Computed values

[ωB97M-V without VV10//ωB97X-D3(BJ)] gaseous Hf(OH)2, name: dihydroxohafnium: dipole moment = 1.70 D
[ωB97X-D3(BJ)] gaseous NbF4I: dipole moment = 1.80 D